CCSD(T) with measured sublimation enthalpies predicts that the reaction Ni(CH2CHCH2)2(g) → Ni(s) + 4/3 CH3CHCH2(g) + C2H2(g) has a reaction enthalpy at 298 K of 0.86 eV.
ωB97M(2) with measured sublimation enthalpies predicts that the reaction WH2Cp2(g) + 4/3 (CH3)2NNH2(g) → W(s) + 2 cyclo[CH2CH2CH2CHCH](g) + 4/3 CH3NCH2(g) + 2/3 N2(g) (remark: the same calculation in ωB97M-V missed its lab check) has a reaction enthalpy at 298 K of -1.51 eV.
ωB97M(2) with measured sublimation enthalpies and rev-vdW-DF2's formation energy of the solid predicts that the deposition of MoSi2(s) from MoF5(g) and 13/4 SiH2I2(g), releasing 5/4 SiF4(g) and 13/2 HI(g) (remark: the same calculation in ωB97M-V missed its lab check) has a reaction enthalpy at 298 K of -4.65 eV.
ωB97M(2) with measured sublimation enthalpies predicts that the reaction Ru(tmm)(CO)3(g) + HCHO(g) → Ru(s) + CH3CCH(g) + 1/2 C2H2(g) + 4 CO(g) + 3/2 H2(g) (tmm: trimethylenemethane) (remark: the same calculation in ωB97M-V missed its lab check) has a reaction enthalpy at 298 K of 4.18 eV.
ωB97M-V with measured sublimation enthalpies predicts that the reaction Ir(hfac)(CO)2(g) + 25/2 H2(g) → Ir(s) + 2 CO2(g) + 5 CH4(g) + 6 HF(g) (hfac: hexafluoroacetylacetonate) (remark: this method missed its lab check) has a reaction enthalpy at 298 K of -9.55 eV.